| Crystal | Case | Method | Remark | Result |
|---|---|---|---|---|
| aqueous-phase scission of the Si-O linkage by HF in the Si(CH₃)₂(OH)-OH cluster representing a low-κ SiCOH dielectric | 3 added explicit waters, c(etchant) = 1 mol/L, direct no-adduct path instead of the lowest path located | ωB97M-V/C-PCM//B3LYP-D4 | this method missed its lab check | activation free energy at 25 °C (largest rise from the reactants or any earlier minimum) 109.9 kJ/mol |
| In-Ga-Zn oxide (amorphous, 1:1:4 metal atomic ratio) | In atom (bonded to 4 O; 3.40 Å from the defect) at an O vacancy holding one H (charge +1; as H on metal; the missing O was bonded to 4 Zn; nearest metals Zn at 1.9 Å, Zn at 2.1 Å, Zn at 2.4 Å, Zn at 2.8 Å and Zn at 2.9 Å) | r²SCAN | not checked against measurements; a learned potential made the glass; without the cell's charged background, about 0.2 eV higher per unit of positive charge; with the core hole its sign may differ | initial-state In 1s core-level binding energy shift relative to the In average in the defect-free film -0.12 eV; initial-state In 1s core-level binding energy shift relative to the same atom in the defect-free structure -0.09 eV |
| Co at the symmetric Σ9 (221)[11̄0] tilt GB in Cu (fcc) | dopant on Cu site, 5.21 dopant atoms/nm² | LDA + Landauer transport | the same calculation in r2SCAN missed its lab check on pure metals' clean boundaries; the solute hardly binds there; the solute's site lies off the boundary plane; what a magnetic solute adds depends strongly on the functional | specific resistance for spin-up electrons 0.562 fΩ m²; spin-down RA product 1.64 fΩ m² |
| Te-doped InAs (F-43m, 2.8×10²⁰ cm⁻³, 1.56% of As sites substituted) | periodically arranged neutral impurities, cell dimensions from r2SCAN+rVV10 for the undoped crystal, no spin-orbit interaction | TASK on r2SCAN geometries | the same calculation in HSE06 missed its lab check | theoretical Δ(EC − EV) on doping for the host-like band edges 0.009 eV |